First-principles data

| crystal | space group | method | remark | highest Γ-point phonon frequency [cm⁻¹] |
|---|---|---|---|---|
| MgV3O9 | #15 | r²SCAN | has imaginary modes; without LO-TO splitting | 992 |
| BaCr4S7 | #14 | r²SCAN | without LO-TO splitting | 393 |
| Be2Sn2As3P | C2 | r²SCAN | without LO-TO splitting | 542 |
| Cu2CdSiSeS3 | Cm | r²SCAN | without LO-TO splitting | 494 |
| LaPd3S4 | #223 | r²SCAN | without LO-TO splitting | 343 |
| CuCoF7 | #74 | r²SCAN+U | without LO-TO splitting | 802 |
| LiVSi2O6 pyroxene | - | r²SCAN+U | without LO-TO splitting | 1092 |
| Ba2LaCu2NbO8 | #140 | r²SCAN | has imaginary modes; without LO-TO splitting | 856 |
| Cs2CdCr4O14·2H2O | P-1 | r²SCAN | without LO-TO splitting | 3437 |
| CdBeTe2 | #33 | r²SCAN+rVV10 | without LO-TO splitting | 456 |
| CrPSe2S2 | C2/m | r²SCAN+rVV10 | without LO-TO splitting | 583 |
| MgPdO3 | #161 | r²SCAN | without LO-TO splitting | 614 |